First-principles data

Compound & Symmetry & System & Theory & Remark & Result \\
\hline
the reaction CH3C* → CH2C* + H* on Al-terminated θ-CuAl2(001) & - & - & r2SCAN+rVV10//rev-vdW-DF2 & the same calculation in rev-vdW-DF2 missed its lab check; the surface itself rearranges & activation barrier from the adsorbed reactant 1.43 eV \\
S grain-boundary diffusion in the Σ = 11 (113)[1-10] symmetric tilt GB of FCC Cu & - & - & RPBE & the same calculation in r2SCAN missed its lab check & energy of the substitutional S above the most stable state of S there 0.00 eV; energy of the pair of substitutional S and a vacancy on Cu sites above the most stable state of S there 0.40 eV; energy of the S interstitial or interstitialcy above the most stable state of S there 0.47 eV \\
the gas-phase dissociative electron attachment e⁻ + GeH2(PMe3) → GeH(PMe3) + H⁻ & - & - & B2GP-PLYP-D3(BJ)//ωB97X-D3(BJ) & not checked against measurements & thermochemical threshold energy at 0 K 2.37 eV \\
β-Ga2O3 (C2/m) with In on 2.5% of the Ga sites (9.5×10²⁰ cm⁻³) & - & periodic array of neutral dopants, site beside 6 O, at the undoped r2SCAN lattice, no spin-orbit coupling & TASK on r2SCAN geometries & not checked against measurements & shift of the valence band edge on doping (aligned at the host's cores) -0.008 eV; spectral weight kept by the valence band edge 99 %; share of the valence band edge on In 0.3 %; shift of the conduction band edge on doping (aligned at the host's cores) 0.006 eV; spectral weight kept by the conduction band edge 100 %; share of the conduction band edge on In 1.8 % \\
titanium substituting for aluminum at the 180-degree domain wall on (11-20) in wurtzite AlN & - & armchair inversion domain boundary, charge state +1, one defect per 107 Å² of wall area & PBEsol on r2SCAN+rVV10 geometries & not checked against measurements; uncorrected for its images' field, which can attract the wall & binding energy to the wall (positive if they attract) 0.094 eV; size of its energy difference between the two domains 0.000 eV \\
β-N$_4$Si$_3$ & P6$_3$/m & phosphorus–phosphorus defect pair (P$_{\mathrm{Si}}$–P$_{\mathrm{Si}}$), charge -1, spin 1/2, about C1 symmetry, nucleus: Si with 4 N at 1.73 to 1.75 Å, 2.88 Å from the atom with the most spin & r2SCAN on HSE06 geometries & this charge is never the stable one; the isotropic part lacks core polarization & isotropic ²⁹Si hyperfine coupling a -33.2 MHz; axial ²⁹Si hyperfine coupling b (A∥ = a + 2b) -2.33 MHz \\
isolated neutral Ge–Sn diatomic system & - & lowest of the calculated electronic states & scalar-relativistic r2SCAN & - & energy of the next electron configuration found above the lowest (2.2 Å apart) 0.41 eV \\
reaction MoI$_4$(g) + 4/3 BH$_3$(g) → Mo(s) + 4/3 BI$_3$(g) + 2 H$_2$(g), per Mo atom deposited & - & - & ωB97M(2) with measured sublimation enthalpies & the same calculation in ωB97M-V missed its lab check & reaction enthalpy at 298 K -1.71 eV \\
indium-doped 3C-SiC (F-43m) with [In_C] = 4.5×10²⁰ cm⁻³ (0.926% of that sublattice) & - & periodic dopants in charge state q = 0, undoped lattice parameters from r2SCAN, w/o SOC & LAK on r2SCAN geometries & not checked against measurements & shift on doping of the lowest level into which the conduction band edge splits (minority spin) -0.100 eV; spectral weight of the lowest level into which the conduction band edge splits (minority spin) 32 %; shift on doping of the second-lowest level into which the conduction band edge splits (minority spin) 0.044 eV; spectral weight of the second-lowest level into which the conduction band edge splits (minority spin) 66 % \\
InGaZnO$_4$ quenched into the amorphous state at 3 K ps⁻¹ & - & O atom (neighbours Ga at 1.81 Å (which has 4 O), Zn at 1.97 Å (5 O), In at 2.05 Å (4 O); 3.57 Å from the defect) at an O vacancy holding one H (charge 0; as H on metal; the missing O was bonded to 2 In, 1 Ga and 1 Zn; nearest metals In at 1.6 Å, Ga at 2.3 Å, Zn at 2.3 Å, In at 2.4 Å and Ga at 3.4 Å) & DFT (r2SCAN) & a learned potential made the glass; it may ionize in a larger cell; this form is never the stable one in HSE06 & net s spin on the atom (in its PAW sphere) 0.006 electrons; net p spin on the atom (in its PAW sphere) 0.057 electrons \\
fluorinated ZnO(10-10) in the wurtzite structure, 11.9×10¹⁴ F/cm² & - & ligand transfer F* + SiCl4 → Cl* + SiFCl3, which hands Cl to a top Zn atom (originally bonded to 4 F and 1 O; already with 1 Cl in place of as many F), 1.34 nm² surface cell & transition-state theory on RPBE//r2SCAN+rVV10 & r2SCAN+rVV10 missed its lab check on barriers; the surface is metastable, as it has a lower form & log10 of the rate of crossing the barrier in s⁻¹ (from the gas at 1 Torr, per free site, 150 °C) -15.0; log10 of the rate of crossing the barrier in s⁻¹ (from the gas at 1 Torr, per free site, 250 °C) -11.9; log10 of the rate of crossing the barrier in s⁻¹ (from the gas at 1 Torr, per free site, 350 °C) -9.9 \\
adlayer of iPr-dad on Co(0001) & - & 1.33 nm² cell, iPr-dad: 1,4-diisopropyl-1,4-diazabutadiene & optB88-vdW//rev-vdW-DF2 & not checked against measurements; a forced packing, past saturation & mean adsorption energy per adsorbate (negative if bound) (3.0 per nm²) -0.63 eV \\
gaseous [La(SiMe3)3]2 & - & - & PBE0-D3(BJ) & - & dipole moment 0.42 D; HOMO energy -4.83 eV; calculated HOMO-LUMO gap 3.32 eV; zero-point energy 1740.7 kJ/mol; standard entropy at 298 K 1231 J/(mol K); harmonic wavenumber of the strongest infrared band 844 cm-1 \\
α-cristobalite SiO2(101) with 4.9 single silanols per nm² & - & surface O atom (bonded to H and Si, and to Hf of the adsorbate; donating an H bond to O; level with the adsorbate-free surface's top heavy atom) beside the adsorbed product of the step O-HfCl3* + H2Se → O-HfCl2(SeH)* + HCl (earlier: HfCl4 binds at O-H and loses Cl as HCl), coverage 0.61 per nm² & PBEsol ΔSCF on r2SCAN+rVV10 geometries & its lab check passed, but had no case like this; the product may have lower forms & core-level O 1s binding energy (from the vacuum level of the adsorbate-free surface, calibrated to one measured line) 539.31 eV; core-level O 1s binding-energy shift (relative to the substrate's own line) 1.37 eV \\
benzene adsorbed on 4H-SiC(0001), with one OH on each top Si atom & - & molecular adsorption, coverage 1.02 nm⁻² & r2SCAN+rVV10 & not checked against measurements; an idealized termination & adsorption energy (negative if bound) -0.45 eV \\
reaction MoH* + H* → Mo* + H2* on Si-terminated hexagonal MoSi2(10-11) & - & - & rev-vdW-DF2 & this method missed its lab check; probably too high; only an estimate, as no saddle converged & activation barrier from the separately adsorbed reactants 0.76 eV \\
uncovered (100) face of Si$_{0.5}$Ge$_{0.5}$, reconstructed into asymmetric dimers with primitive (2×2) periodicity & - & C atom (in C2H6N; bonded to 3 H and N; one of 2 alike) of reacted SiMe2(NMe2)2 (split into C4H12NSi (on Ge and Si) and C2H6N (on Si)), surface coverage 0.82 nm⁻² & HSE06 ΔSCF on r2SCAN+rVV10 geometries & its lab check passed, but had no case like this; one random arrangement of the alloy; other products may be lower & core-level C 1s binding energy (from the vacuum level of the adsorbate-free surface, calibrated to one measured line) 290.33 eV \\
NH$_3$ adsorbed on H-terminated Ge(111), with one H on each top Ge atom & - & molecular adsorption, coverage 0.80 nm⁻² & r2SCAN+rVV10 & - & shortest nonbonded distance from adsorbate N to surface Ge 3.46 Å; largest change in N-H bond length on adsorption 0.001 Å \\
freestanding rutile-type TiO$_2$ (P42/mnm) nanosheet with (110) faces and a thickness of 4 cation layers & - & pristine surfaces, ε$_{biaxial}$ = -2% & HSE06 on r2SCAN+rVV10 geometries & not checked against measurements; the k-mesh can miss a band edge & electron affinity (from the bulk band edge, mean of both faces) 5.03 eV \\
aqueous cleavage of the Si-O bond of Si(CH3)(OH)2-OSiH3 (a cluster model of a low-k organosilicate) by water (helped by NH4⁺) & - & explicit solvation by 3 further H2O, 1 mol dm⁻³ etchant, by an associative mechanism & ωB97M-V/SMD//B3LYP-D4 & this method missed its lab check & electronic energy of the reactant complex relative to the separated reactants -48.2 kJ/mol; electronic energy of the first transition state relative to the separated reactants (Si-O forms and 2 H transfers) 38.4 kJ/mol; electronic energy of the intermediate relative to the separated reactants (adduct) 33.6 kJ/mol; electronic energy of the second transition state relative to the separated reactants (Si-O breaks and 2 H transfers) 40.4 kJ/mol; electronic energy of the product complex relative to the separated reactants -31.9 kJ/mol \\
W on Ru's site in amorphous Ru70Ta30 & - & mean over sites & DFT (r2SCAN) & not checked against measurements; a learned potential made the glass; some hops don't start from their lowest state; sites were chosen for an easy hop of the host's atom & binding energy to a neighbouring Ru vacancy (positive if they attract) 0.17 eV; barrier to hop into a neighbouring Ru vacancy 0.37 eV \\
HfO$_2$:(Al,F) in the polar Pca2₁ phase, 6.25% cation-site Al and 3.12% anion-site F & - & stress-free, single Hf$_{30}$Al$_2$O$_{62}$F$_2$ special quasirandom structure, collective polarization reversal through the nonpolar tetragonal intermediate & DFT (r2SCAN) & the same calculation in r2SCAN+rVV10 missed its lab check; the tetragonal structure is distorted; real films switch at far lower fields & intrinsic coercive field from the path's steepest slope (forward) 15.7 MV/cm; intrinsic coercive field from the path's steepest slope (backward) 17.7 MV/cm \\
Ag & Fm-3m & substitutional tungsten impurity & DFT (PBEsol) & it's magnetic in only some functionals; its electronic state is unsure & local magnetic moment of the W defect atom along the cell's 0.00 μB \\
the gas-phase dissociative electron attachment e⁻ + W(O)Me → WMe⁻ + O & - & - & B2GP-PLYP-D3(BJ)//ωB97X-D3(BJ) & not checked against measurements & thermochemical threshold energy at 0 K 6.74 eV \\